formula  space group  case  functional  result  experimental value
Ra2LaI2Br5  P21/m  -  r2SCAN+rVV10  density 5.67 g/cm³; energy above competing phases 41 meV/atom; cohesive energy 4.07 eV/atom  -
CaGeH  R-3m  -  DFT-r2SCAN  density 3.46 g/cm³; energy above competing phases 36 meV/atom; cohesive energy 3.35 eV/atom; states at Fermi level 0.07 per eV per atom  -
CaLa3Si8  P-4m2  -  r2SCAN+rVV10  density 4.40 g/cm³; energy above competing phases 2 meV/atom; cohesive energy 5.11 eV/atom; states at Fermi level 0.37 per eV per atom  -
NaPdIn2  P4/mmm  -  r2SCAN+rVV10  density 7.51 g/cm³; cohesive energy 2.94 eV/atom; states at Fermi level 0.351 per eV per atom  -
K2SnSe3  Cmce  -  r2SCAN+rVV10  density 4.10 g/cm³; cohesive energy 3.29 eV/atom  K2SnSe3 (triclinic, P-1): density = 3.53 g/cm³ (single crystal, calculated from X-ray cell)
RbWO3F  Cm  -  DFT-r2SCAN  density 5.82 g/cm³; cohesive energy 5.61 eV/atom  -
Hf2Al  I4/mcm  -  r2SCAN+rVV10  density 10.59 g/cm³; energy above competing phases 41 meV/atom; cohesive energy 6.01 eV/atom; states at Fermi level 0.87 per eV per atom  density = 10.283 g/cm³ (X-ray)
LuCuS2  P3m1  -  DFT-r2SCAN  density 6.49 g/cm³; energy above competing phases -19 meV/atom; cohesive energy 5.09 eV/atom  -
ScTiRuB2  Pmc21  -  DFT-PBEsol  density 6.22 g/cm³; states at Fermi level 0.26 per eV per atom  -
ThZnC  Cmcm  -  DFT-r2SCAN  density 9.69 g/cm³; energy above competing phases 68 meV/atom; cohesive energy 5.32 eV/atom  -
LaSi2  P6/mmm  -  DFT-r2SCAN  density 4.98 g/cm³; energy above competing phases 33 meV/atom; cohesive energy 5.09 eV/atom; states at Fermi level 0.69 per eV per atom  LaSi2 (tetragonal, ThSi2 type, I41/amd): density = 5 g/cm³
MoBe4C3  R-3m  -  DFT-r2SCAN  density 4.62 g/cm³; energy above competing phases 2 meV/atom; cohesive energy 5.71 eV/atom  -
ThTc3C  Pm-3m  -  DFT-r2SCAN  density 11.67 g/cm³; cohesive energy 6.52 eV/atom; states at Fermi level 0.849 per eV per atom  -
Li3LuBi2S6  P-3m1  -  r2SCAN+D4  density 5.45 g/cm³; energy above competing phases 5 meV/atom  -
CsAgSi2Cl6  Fm-3m  -  r2SCAN+rVV10  density 3.37 g/cm³; energy above competing phases 494 meV/atom; cohesive energy 3.06 eV/atom; states at Fermi level 0.11 per eV per atom  -
SrPdF4  I4/mcm  -  DFT-r2SCAN  density 4.95 g/cm³; energy above competing phases -7 meV/atom; cohesive energy 4.41 eV/atom  density = 5 g/cm³ (KBrF4 type, X-ray)
HfNb4C3N2  R-3m  -  DFT-r2SCAN  density 9.05 g/cm³; energy above competing phases 42 meV/atom; cohesive energy 7.45 eV/atom; states at Fermi level 0.32 per eV per atom  -
Sc2Mo2AlC2N  P63/mmc  -  DFT-r2SCAN  density 5.80 g/cm³; energy above competing phases 6 meV/atom; cohesive energy 6.23 eV/atom; states at Fermi level 0.22 per eV per atom  -
Cs2PdCl2F4  I4/mmm  -  DFT-r2SCAN  density 4.22 g/cm³; energy above competing phases 21 meV/atom; cohesive energy 3.32 eV/atom  -
Pb2B2O5  C2/c  -  DFT-r2SCAN  density 6.42 g/cm³; energy above competing phases 228 meV/atom; cohesive energy 5.41 eV/atom  -
CsSb(SO4)2  P1  -  r2SCAN+rVV10  density 3.73 g/cm³; energy above competing phases 40 meV/atom; cohesive energy 4.35 eV/atom  -
L12 YAl3  Pm-3m  -  DFT-r2SCAN  density 3.70 g/cm³; energy above competing phases 34 meV/atom; cohesive energy 4.17 eV/atom; states at Fermi level 0.29 per eV per atom  YAl3 (hexagonal, high-temperature): density = 3.6 g/cm³
Ba2HfSbO6  R3m  -  DFT-r2SCAN  density 7.43 g/cm³; energy above competing phases 51 meV/atom; cohesive energy 5.92 eV/atom  -
ScRh3Be  Pm-3m  -  DFT-r2SCAN  density 8.52 g/cm³; cohesive energy 5.35 eV/atom; states at Fermi level 0.642 per eV per atom  -
Tl4SrV2O8  R-3m  -  r2SCAN+rVV10  density 7.20 g/cm³; energy above competing phases 6 meV/atom; cohesive energy 5.05 eV/atom  -
CsHgBi  P-6m2  -  r2SCAN+rVV10  density 7.16 g/cm³; energy above competing phases -29 meV/atom; cohesive energy 1.76 eV/atom; states at Fermi level 0.07 per eV per atom  -
LiSrH2Br  P4/nmm  -  DFT-r2SCAN  density 3.08 g/cm³; cohesive energy 2.93 eV/atom  -
Lu2(CN2)3  R-3c  -  DFT-r2SCAN  density 4.63 g/cm³; energy above competing phases -161 meV/atom; cohesive energy 6.37 eV/atom  -
TlFe3Te3  P63/m  nonmagnetic calculation  r2SCAN+rVV10  density 8.25 g/cm³; cohesive energy 3.31 eV/atom; states at Fermi level 1.011 per eV per atom  -
InGaO3  R-3  -  DFT-r2SCAN  density 6.94 g/cm³; cohesive energy 4.68 eV/atom  -
BiMg2GaTe2  P63/mmc  -  rev-vdW-DF2  density 4.65 g/cm³; energy above competing phases 214 meV/atom; states at Fermi level 0.28 per eV per atom  -
WB2Se3S  P3m1  -  rev-vdW-DF2  density 6.41 g/cm³; energy above competing phases 21 meV/atom  -